DFT results

Pt2Mo-type VNi2 (Immm), (100) surface, 5.0 Å film by MACE-MPA-0 (machine-learned potential) → γ_surf 2.48 J/m2
monoclinic BaNCSCl(010) surface (P21/m), 11.4 Å film by PET-OMat-S (machine-learned potential) → γ_surf 0.25 J/m2
trigonal Ga2AlAsSb2(11-20) surface (P3m1), 4.2 Å film by DFT-PBE (remark: doubtful: it includes the strain energy of another functional's geometry) → γ_surf 0.41 J/m2
pyrite-type PdSe2(010) surface, 12.5 Å film by MACE-MPA-0 (machine-learned potential) → γ_surf 0.19 J/m2
monoclinic Pd2Au3 intermetallic (C2/m), (100) surface plane, 4.0 Å film by EAM (force field) → γ_surf 1.31 J/m2
NaSi2N3 (Cmc21), (110) surface, 4.8 Å film by DFT (LDA) (remark: doubtful: it includes the strain energy of another functional's geometry) → γ_surf 1.59 J/m2
AuSb2 (Pa-3), (001) surface, 6.7 Å film by DFT-PBE (remark: doubtful: it includes the strain energy of another functional's geometry) → γ_surf 0.54 J/m2
rock salt ScN(001) surface (Fm-3m), 8.9 Å film by DFT-PBEsol → γ_surf 1.35 J/m2